Calculated properties

Formula	System	Functional	Remark	a_iso(¹⁷O) [MHz]	Uniaxial hyperfine constant b of the oxygen-17 nucleus (A∥ = a + 2b) [MHz]	e²qQ/h for ¹⁷O [MHz]	Voronoi spin population of the atom [electrons]
low quartz (silica)	As–Al complex (As_Si–Al_Si), charge -1, spin 1/2, about C1 symmetry, nucleus: O with 1 Si at 1.61 Å and 1 As at 1.75 Å, 1.75 Å from the atom with the most spin	DD-PBE0 on HSE06 geometries	this charge is never the stable one	-27.8	-7.17	-7.73	0.038